Compound  Symmetry  System  Theory  Remark  Result
ordered InP0.75As0.25  P3m1, trigonal  V_In× (site 4 of 4), 32-atom cell, from the pure elements  PBEsol  -  E_form 3.8 eV
FeCo2Ni2  I4mm  Au substituting for Ni (next to 4 Fe and 8 Ni), 10% Au  rev-vdW-DF2  -  electronic DOS in a window of about ±0.4 eV centered on the Fermi energy 1.111 states/eV per atom; spin polarization near the Fermi level -51.02 %; total magnetic moment per cell 34.04 Bohr magnetons; largest on-site spin moment 2.589 Bohr magnetons
Fe8 Mn1 Pd1 Pt2  Pm, monoclinic  N_i×, 24-atom cell  r²SCAN  not the ground state  electronic DOS in a window of about ±0.4 eV centered on the Fermi energy 0.716 states/eV per atom; spin polarization near the Fermi level -53.07 %; total magnetic moment per cell 53.41 Bohr magnetons; largest on-site spin moment 3.104 Bohr magnetons
Ag1 Bi1 Se3 Sr1  P21/m, monoclinic  Hf_Bi, 1 in 4  mBEEF  doubtful: the moment doesn't fit the electron count, so bands are partly filled on this k-mesh  total magnetic moment per cell 0.562 Bohr magnetons; largest on-site spin moment 0.282 Bohr magnetons